* Co on Mo's site beside a vacancy of S in free-standing monolayer 2H-MoS2: HSE06 most stable charge state for EF at midgap 0.00 e, maximum stable charge state 1 e, lowest accessible stable charge state q -1 e
* Ge on S's site in free-standing monolayer 2H-WS2: HSE06 (remark: a charge is only barely stable) most stable charge state for EF at midgap 0.00 e, maximum stable charge state 1 e, lowest accessible stable charge state q -1 e
* substrate-free 1L 2H-WSe₂ containing an intralayer C interstitial: r2SCAN+rVV10 most stable charge state for EF at midgap 0.00 e